tetragonal Rb<sub>2</sub>NaMnF<sub>6</sub> (100) [I4/mmm, tetragonal] (11.7 Å thin film) was studied in HISS (remark: doubtful: it includes the strain energy of another functional's geometry), where its surface energy σ equals 0.39 J/m².
orthorhombic Fe<sub>5</sub>Pt<sub>2</sub>PdNi<sub>2</sub> (110) [Pmmm, orthorhombic] (8.5 Å thin film) was studied in HSE12s (remark: doubtful: it includes the strain energy of another functional's geometry), where its surface energy σ equals 1.42 J/m².
Within PET-OMat-S (machine-learned potential), the (110) surface of SrAg2Al2 [P4/nmm] (8.8 Å film) is found to have a surface energy σ of 0.74 J/m².
orthorhombic Mg<sub>2</sub>LaY<sub>2</sub> (001) [Cmcm, orthorhombic] (8.2 Å thin film) was studied in vdW-DF-C09 (remark: doubtful: it includes the strain energy of another functional's geometry), where its surface energy σ equals 1.15 J/m².
Within HSE06, rhombohedral Sc<sub>2</sub>AsTe (10-10) [R-3m, rhombohedral] (11.3 Å thin film) (remark: doubtful: it includes the strain energy of another functional's geometry) is found to have a surface energy σ of 1.30 J/m².
Within optB86b-vdW, the (10-11) surface of rhombohedral KTaO<sub>3</sub> (potassium tantalate) [R-3, rhombohedral] (13.6 Å thin film) (remark: doubtful: it includes the strain energy of another functional's geometry) is found to have a surface energy σ of 0.70 J/m².
The (001) surface of TiAl8 [I4/mmm] (7.8 Å film) was studied in r2SCAN, where its surface energy σ equals 1.32 J/m².
Within PET-OMat-S (machine-learned potential), tetragonal RhCo (101) [P4/mmm, tetragonal] (10.5 Å thin film) is found to have a surface energy σ of 1.85 J/m².
Within PET-MAD-S 1.6 (machine-learned potential), trigonal RbMoTeO<sub>6</sub> (11-20) [P312, trigonal] (10.7 Å thin film) is found to have a surface energy σ of -0.11 J/m².
Within PET-OMat-S (machine-learned potential), trigonal ZrMo<sub>2</sub>SiC<sub>4</sub> (11-20) [P3m1, trigonal] (3.4 Å thin film) is found to have a surface energy σ of 1.73 J/m².
The (110) surface of MgNbRuAl [F-43m] (8.8 Å film) was studied in PET-MAD-S 1.6 (machine-learned potential), where its surface energy σ equals 1.64 J/m².
The (10-11) surface of hexagonal Hf<sub>2</sub>S (dihafnium sulfide) [P6<sub>3</sub>/mmc, hexagonal] (5.6 Å thin film) was studied in PET-OMat-S (machine-learned potential), where its surface energy σ equals 1.62 J/m².